Compound  Space group  Functional  Remark  Atomic volume [A^3/atom]
rhombohedral Ir2Cu3  R-3m, no. 166  MACE-MPA-0 (machine-learned potential)  -  13.3
ZrSn2PtSe8  C2  rVV10  -  25.7
tetragonal Hf3Zn2In  P4/mmm, no. 123  HSE12s  -  19.4
monoclinic Ba3Cu6SiGe2  C2/m, no. 12  HSE06 hybrid DFT  -  22.2
In4Al4N2As3P3  Cm  PET-MAD-S 1.6 (machine-learned potential)  -  20.9
orthorhombic HfTiV2O8  Cmmm, no. 65  MACE-MPA-0 (machine-learned potential)  -  11.1
trigonal Pd2AuTe6  P-31m, no. 162  DFT (PBEsol)  -  24.3
monoclinic Ti4Co3Pt  C2/m, no. 12  r2SCAN meta-GGA  doubtful  14.0
monoclinic MnFePt2Ni7  Cm, no. 8  MACE-MPA-0 (machine-learned potential)  -  12.1
orthorhombic CuBSSe  I2_12_12_1, no. 24  SOGGA  -  14.9
half-Heusler NbCoGe  -  DFT (PBEsol)  -  15.0
monoclinic NaH2I  P2_1/m, no. 11  DFT-LDA  -  21.1
tetragonal Cs2InCl5  I4mm, no. 107  HSE06 hybrid DFT  -  38.0
orthorhombic W2PtPd3  Pmm2, no. 25  r2SCAN meta-GGA  -  14.9
orthorhombic NiAg5Au2In16  I222, no. 23  r2SCAN meta-GGA  -  21.9
orthorhombic Y3Cu2  Cmmm, no. 65  MACE-MPA-0 (machine-learned potential)  -  24.2
tetragonal CeTeCl  P4/nmm, no. 129  SevenNet-l3i5 (machine-learned potential)  -  27.8
cubic PdSnS  P2_13, no. 198  PET-OMAD-S (machine-learned potential)  -  19.0
monoclinic BaSr4Ca8  C2/m, no. 12  MACE-MPA-0 (machine-learned potential)  -  47.5
monoclinic ScRhPt2  C2/m, no. 12  SOGGA11  -  15.6
Ce2Ru2Al  Cmce  r2SCAN meta-GGA  -  20.5
tetragonal BaNiRuGe2  I-4m2, no. 119  r²SCAN+rVV10  -  20.4
Cu3VSe3S  R3m  r2SCAN meta-GGA  -  21.1
LaRhIn  P-62m  r²SCAN+D3(BJ)  -  22.8
monoclinic Sr2Bi2O4BrCl  Pm, no. 6  HSE06 hybrid DFT  -  22.8
orthorhombic Cs2SnBrCl3I2  Fmm2, no. 42  DFT (PBEsol)  -  35.9
ZrCuSi2  P4/nmm  PET-OMAD-S (machine-learned potential)  -  15.1
orthorhombic Cd3HgSeS3  Amm2, no. 38  HSE06 hybrid DFT  -  26.5
monoclinic ZrTeS4  P2/m, no. 10  rVV10  -  24.3
rhombohedral Co3Zn  R-3m, no. 166  PET-OMat-S (machine-learned potential)  -  11.5
orthorhombic CoNi3  Imm2, no. 44  DFT (PBEsol)  -  10.4
hexagonal LaScCu4  P6/mmm, no. 191  DFT (PBEsol)  -  17.4